{"formula": "Nb7Ti(100)", "sg": "I4/mmm, #139", "case": "film thickness 11.5 Å", "xc": "HSEsol", "DOS within ~0.2 eV of EF [states/eV per atom]": 1.110}
{"formula": "CuHf2Si4(001)", "sg": "Cmcm, #63", "case": "film thickness 5.5 Å", "xc": "DFT-r2SCAN", "remark": "doubtful", "DOS within ~0.2 eV of EF [states/eV per atom]": 0.549}
{"formula": "ZnRhZrMg(110)", "sg": "F-43m, #216", "case": "film thickness 9.1 Å", "xc": "r2SCAN+rVV10", "DOS within ~0.2 eV of EF [states/eV per atom]": 0.706}
{"formula": "Mg3Au2In", "sg": "Pmc21", "case": "(110) surface, 4.0 Å film", "xc": "DFT-PBEsol", "remark": "doubtful", "DOS within ~0.2 eV of EF [states/eV per atom]": 0.481}